Ca on Ga's site next to Fe on Ga's site in wurtzite GaN [P63mc] (charge +1, spin 5/2, about Cs symmetry, nucleus: Ga with 4 N at 1.91 to 1.96 Å, 3.23 Å from the atom with the most spin, mean of 2 alike) was studied in DD-PBE0 on HSE06 geometries (remark: the ground state is unsure), where its C_Q(⁶⁹Ga) equals -15.8 MHz and its spin-up minus spin-down electron count in the atom's Voronoi cell equals 0.017 electrons.